Computed values

Compound  Symmetry  Case  measured  Functional  Remark  Result
Hf2Si3C5  Imm2  -  -  PBEsol  -  calculated density 7.480 g cm⁻³; mean NN distance 1.936 angstrom; lattice constant a 3.253 angstrom; b lattice parameter 19.20 angstrom; c lattice constant 3.564 angstrom; average nearest-neighbor distance at the 4-coordinate Hf site 2.273 angstrom
GaSeCl  P21/m  -  -  HSE06+D3  -  computed electronic band gap 3.2 eV
K6Hg3O  C2/m  -  -  SevenNet-l3i5 (machine-learned potential)  -  Hill-averaged shear modulus GH 4.28 GPa; E_VRH 11.31 GPa; Hill-averaged Poisson ratio 0.322; longitudinal sound speed in the polycrystalline material 2.139 km s⁻¹; polycrystalline shear wave velocity 1.097 km s⁻¹; Debye temperature from elastic constants 107.2 K
Sn2Ge2SeTe3  No. 160  -  -  rVV10  -  electron effective mass 0.25 m0
Heusler MnCo2Ge  -  -  saturation moment per atom 1.28 μB (L21, spontaneous magnetisation at 4.2 or 5 K)  WC  -  net magnetization 1.2 μB/atom
Be2SiGeP3Sb  No. 1  -  -  PBEsol+SOC  -  maximum phonon frequency at Γ (simulation cell) 596.8 1/cm; excess enthalpy over a mechanical mixture of C2 Be2Ge2P3Sb and C2 Be2Si2P3Sb 0.314 meV/atom
Cu3TaS3Te  No. 160  [0001]–[1-100] shear strain: +1.12%  -  PBEsol  without LO-TO splitting  highest phonon wavenumber at q = 0 (without LO–TO splitting) 411 1/cm
GePb2C2Sn  I-4m2  -  -  r2SCAN  -  computed electronic band gap 0.0 eV